Calculated properties

At the DFT-LDA level, La6Ge2Se3S (C2) (remark: doubtful: it includes the strain energy of another functional's geometry) shows an E_mix (ref. La₃GeSe₂ and La₃GeS₂, both Immm) of 2.641 meV per atom.